- the gas-phase reaction RhBr → Rh + Br: ωB97M-V//PBE0-D3(BJ) (remark: not checked against measurements; unsure, as CCSD(T) disagrees; spin-orbit coupling is treated only roughly; spin-contaminated; a ground state's spin is unsure) BDE_298 310.0 kJ mol⁻¹, Gibbs free energy of reaction at 298 K and 1 bar 282 kJ mol⁻¹, Gibbs free energy of reaction at 500 K and 1 bar 263 kJ mol⁻¹, Gibbs free energy of reaction at 700 K and 1 bar 243 kJ mol⁻¹
- glassy InGaZnO₄, In atom (bonded to 6 O; 3.83 Å from the defect) at an O vacancy holding one H (charge +1; as H on metal; the missing O was bonded to 1 In, 1 Ga and 2 Zn; nearest metals Ga at 2.0 Å, Zn at 2.2 Å, Zn at 2.4 Å, In at 3.0 Å and Ga at 3.1 Å): HSE06 on r2SCAN geometries (remark: such values missed their lab check, which had only other elements; a learned potential made the glass) ¹¹⁵In C_Q 169 MHz
- one Mo atom on free-standing monolayer graphene with a V2 defect singly H-terminated at all 4 rim sites, transition-state structure for through-plane migration across the sheet: r2SCAN+rVV10 E_def(sheet) 4.22 eV
- dissociation of an isolated SiClBr₂ molecule into SiClBr and Br⁻ upon capture of a free electron: r2SCAN-D4//ωB97X-D3(BJ) (remark: not checked against measurements) 0 K thermochemical limit for the reaction -0.85 eV
- Mo deposition reaction MoF₅(g) + 5/3 (CH₃)₃CNH₂(g) → Mo(s) + 5/3 CH₃C(CH₂)CH₃(g) + 5/6 N₂(g) + 5 HF(g): optB88-vdW//rev-vdW-DF2 (remark: this method missed its lab check, putting depositions too far uphill) electronic energy of reaction 3.43 eV, reaction Gibbs energy at 200 °C with all gaseous species at partial pressures of 1 bar -0.08 eV, reaction Gibbs energy at 300 °C with all gaseous species at partial pressures of 1 bar -0.74 eV, reaction Gibbs energy at 400 °C with all gaseous species at partial pressures of 1 bar -1.40 eV
- bare C54-TiSi2(001), reaction Mo(NMe2)4 → Mo(NMe2)3* + NMe2* (Mo(NMe2)4 = tetrakis(dimethylamido)molybdenum), 1.57 nm² cell, gas at 10 Pa: transition-state theory on rev-vdW-DF2//r2SCAN+rVV10 (remark: this method missed its lab check on sticking probabilities; its electronic state is in doubt; other bonds change too; the slab has a lower form; with estimated vibrations) log10 of the rate constant from the adsorbed state in s⁻¹ at 250 °C 6.9
- dimerized Si(100)-(2×1), θ(H) = 1 ML, one H on every dimer atom, reaction Si-H* + Hf(NEt2)4 → Si-Hf(NEt2)3* + HNEt2 (ligand exchange on a hydrogen-ended surface), surface supercell of 1.18 nm²: r2SCAN+rVV10 (remark: not checked against measurements) adsorption energy before reaction (negative if bound) -0.89 eV, energy of the separated products relative to the separated reactants -0.14 eV, ΔE_rxn from the separated reactants to the separated products, at the most favourable site found -0.28 eV, E_rxn with the gaseous product still adsorbed, relative to the separated reactants -0.47 eV, energy required to desorb the gaseous product 0.32 eV
- Zr5CuSn3 (P63/mcm), r2SCAN structure: GGA-PBEsol areal ballistic conductance for transport normal to the (0001) plane 0.545 ×10¹⁵ S/m², areal ballistic conductance for transport normal to the (10-10) plane 0.245 ×10¹⁵ S/m², areal ballistic conductance for transport normal to the (11-20) plane 0.246 ×10¹⁵ S/m², areal ballistic conductance for transport normal to the (10-11) plane 0.465 ×10¹⁵ S/m²
- the gas-phase protolysis Ni(CH2CHCH2)Cp + HCl → NiCpCl + CH3CHCH2: PBE0-D3(BJ)//ωB97X-D3(BJ) (remark: the same calculation in ωB97M-V missed its lab check on activation energies; a lower saddle may exist) ΔH‡ (298 K, singlet path, vs. separated reactants) 69.5 kJ mol⁻¹
- interstitial H near the interfaces of the Si(110)/SiO₂/HfO₂ stack, 5.2 Å into the amorphous HfO2 from interface 3, the second interface of SiO2 with HfO2, bonded to 1 O at charge +1, bonded to 2 Hf at charge -1: HSE06 (remark: one site in one model; its depth differs with its charge) total spin moment in charge state -1 0.00 Bohr magnetons, d(H–Hf), shortest bond of the H atom, q = -1 2.038 Å, IAO-based partial atomic charge on H at total charge -1 -0.35 e
- FSG dielectric (SiOF) with [F] = 7 at.% (Si₃₆F₈O₆₈), reaction Si-O + NH3 → Si-NH2 + H-O of one molecule with one Si-O bond, lowest-lying among such bonds considered: r2SCAN on r2SCAN+rVV10 geometries (remark: the same calculation in r2SCAN+rVV10 missed its lab check on reaction energies; the glass is a bond-switching model) overall reaction energy from the free gas molecule and guest-free glass to the product (negative if downhill) 0.15 eV
- an isolated pair of neutral Cs and Os atoms, lowest electronic state found, relative to the separate atoms: scalar-relativistic ωB97M-V (remark: not checked against measurements) interatomic potential energy U(r) at r = 0.9 Å 521.8 eV, interatomic potential energy U(r) at r = 1 Å 331.0 eV, interatomic potential energy U(r) at r = 1.1 Å 211.5 eV
- the transition state for diffusion of O into the Al/Sc-terminated Al3Sc(111) surface, the most weakly bound atom of an adsorbed layer of 4.6 O atoms/nm² (4 per cell), with the others left on the surface, between its most stable site on the surface and that up to 2.15 Å deep: rev-vdW-DF2 vertical offset of O above the highest atoms of the clean substrate -0.11 Å, shortest O–Al distance 1.77 Å, shortest O–Sc distance 2.06 Å, d(O–O) to the nearest other atom of the adlayer 2.49 Å, QTAIM charge of O -1.66 e
- antipolar orthorhombic (Pbca) ZrO2 with In on 12.5% of the cation sites and compensating vacancies on 3.12% of the O sites, stress-free, one quasi-random Zr28In4O62 cell: HSE06 on r2SCAN+rVV10 geometries (remark: not checked against measurements) HOMO energy relative to the polar Pca2_1 phase, anion-aligned -0.09 eV, CBM relative to the polar Pca21 phase's CBM, anion-aligned 0.13 eV
- gas-phase reaction Nb(NEt2)5 + NH3 → Nb(NH2)(NEt2)4 + HNEt2: ωB97M-V//PBE0-D3(BJ) (remark: not checked against measurements) ΔrH(298 K) -15.8 kJ mol⁻¹, Gibbs free energy of reaction at 298 K and 1 bar -34 kJ mol⁻¹, Gibbs free energy of reaction at 500 K and 1 bar -47 kJ mol⁻¹, Gibbs free energy of reaction at 700 K and 1 bar -60 kJ mol⁻¹
- gas-phase reaction In(OMe)3 + NH3 → In(NH2)(OMe)2 + MeOH: ωB97M(2)//PBE0-D3(BJ) (remark: not checked against measurements; the saddle lies below the separated products; the reactants first form a complex; the barrier from the reactants' complex may be much higher) single-step enthalpy barrier at 298 K from separated reactants -40.8 kJ mol⁻¹